DFT results

mBEEF predicts that MnNb in Pm-3m has an electronic DOS in a window of about ±0.2 eV centered on the Fermi energy of 0.325 states/eV per atom and a mean Fermi speed of 7.268 10⁵ m/s.
DFT (LDA) predicts that RePt2 in Cmcm has an electronic DOS in a window of about ±0.2 eV centered on the Fermi energy of 0.675 states/eV per atom.
DFT-r2SCAN predicts that Zn2Al in Cmmm, no. 65 (lattice fixed to that of Ag2Al) has an electronic DOS in a window of about ±0.2 eV centered on the Fermi energy of 0.316 states/eV per atom.
r2SCAN+SOC gives Ta8Al in I4/mmm, no. 139 an electronic DOS in a window of about ±0.2 eV centered on the Fermi energy of 0.984 states/eV per atom.
r2SCAN+SOC predicts that WTiN in P2/m, no. 10 (lattice fixed to that of WMoN) has an electronic DOS in a window of about ±0.2 eV centered on the Fermi energy of 0.569 states/eV per atom.
DFT-PBEsol predicts that PbGe2Si2 in R3m, no. 160 has an electronic DOS in a window of about ±0.2 eV centered on the Fermi energy of 0.091 states/eV per atom, an isotropic shear modulus μ (Hill approximation) of 35.36 GPa, an E_Hill of 88.77 GPa, an elastic stiffness c11 of 110.3 GPa, an elastic stiffness c12 of 38.91 GPa and an elastic stiffness c13 of 30.79 GPa.
DFT-HSE06 gives Pt5Cu in P4/mmm, no. 123 an electronic DOS in a window of about ±0.2 eV centered on the Fermi energy of 1.085 states/eV per atom.
DFT-HSE06 gives Ti3MoIr2 in Cmmm (-1% biaxial strain in the (001) plane) an electronic DOS in a window of about ±0.2 eV centered on the Fermi energy of 0.229 states/eV per atom, a strain energy of 4.782 meV/atom and an average of the two in-plane principal stresses (tension taken as positive) of -5.041 GPa.